First-principles data

Compound & Symmetry & System & Theory & net magnetic moment μ [μ_B/atom] \\
\hline
tetragonal FeMnNi6 & #123 & -0.75% biaxial strain in the (001) plane & GGA-PBE & 1.23 \\
MoIrSe2Te2 & P2/m & - & GGA-PBEsol & 0.13 \\